crystal & case & theory & remark & Cl detachment energy to a free atom (electron chemical potential at the Si conduction band bottom, positive if bound) [eV] \\
\hline
oxygen vacancy with added chlorine near the interface between Si4O5N2 and (001) silicon & at a depth of 0.3 Å in amorphous Si4O5N2 from interface 1 & HSE06 & one site in one model; the passivant doesn't stay bonded at the defect; its depth differs with its charge; not checked against measurements & 2.10 \\